Calculated properties

According to r²SCAN on HSE06 geometries, fluorine replacing oxygen adjacent to gallium replacing magnesium in magnesium oxide (charge +1, spin 1/2, about C4v symmetry, nucleus: Mg with 1 F at 1.95 Å and 5 O at 1.99 to 2.10 Å, 4.49 Å from the atom with the most spin) (remark: this charge is never the stable one) has a quadrupole coupling eQVzz/h of ²⁵Mg of -3.27 MHz and a net spin on the atom (in its Voronoi cell) of 0.004 electrons.